crystal; space group; case; theory; remark; result
orthorhombic Pt5Ru; Cmmm; -; PET-OMat-S (machine-learned potential); -; lowest q = 0 optical phonon frequency ν_opt (minus sign if imaginary) 92.27 cm⁻¹
monoclinic AuCrS2; P2/c; -; DFT-PBEsol; not the ground state; lowest q = 0 optical phonon frequency ν_opt (minus sign if imaginary) 52.05 cm⁻¹
trigonal Mo10Si6C; P-31m; -; PET-OMat-S (machine-learned potential); -; lowest q = 0 optical phonon frequency ν_opt (minus sign if imaginary) 104.5 cm⁻¹
β-InSe; -; at 0.5 gigapascals; r²SCAN+D3(BJ); -; lowest q = 0 optical phonon frequency ν_opt (minus sign if imaginary) 19.23 cm⁻¹
hexagonal Ru6Ge2Si; P-62m; -; PET-OMat-S (machine-learned potential); -; lowest q = 0 optical phonon frequency ν_opt (minus sign if imaginary) 49.82 cm⁻¹
InAlB2As4; I-42m; -; MACE-MPA-0 (machine-learned potential); -; lowest q = 0 optical phonon frequency ν_opt (minus sign if imaginary) 82.61 cm⁻¹
orthorhombic Cd4HgS4Te; Imm2; -; PET-OMAD-S (machine-learned potential); -; lowest q = 0 optical phonon frequency ν_opt (minus sign if imaginary) 26.38 cm⁻¹
orthorhombic In3Al2N2As3; Imm2; -; PET-MAD-S 1.6+D3(BJ) (machine-learned potential); -; lowest q = 0 optical phonon frequency ν_opt (minus sign if imaginary) 42.70 cm⁻¹
cubic YGa3; Pm-3m; -2% equibiaxial strain in (001); PET-MAD-S 1.6 (machine-learned potential); -; lowest q = 0 optical phonon frequency ν_opt (minus sign if imaginary) 40.73 cm⁻¹
Ni2Pd8Ga; C2/m; -; PET-OMat-S (machine-learned potential); -; lowest q = 0 optical phonon frequency ν_opt (minus sign if imaginary) 66.97 cm⁻¹
chalcopyrite MgSiN2; I-42d; -1.2% equibiaxial strain in (001); DFT-PBEsol; -; "lowest q = 0 optical phonon frequency ν_opt (minus sign if imaginary) 304.1 cm⁻¹; direction-averaged optical dielectric constant 4.467; orientationally averaged refractive index in the long-wavelength limit 2.114; Δn (n_e − n_o) 0.072"
monoclinic C3H6N2S; P21/c; at 1 gigapascals; rVV10; doubtful: the cells may differ in a second way, such as a distortion that only some of them made, so their differences needn't come from the stated change; lowest q = 0 optical phonon frequency ν_opt (minus sign if imaginary) -57.98 cm⁻¹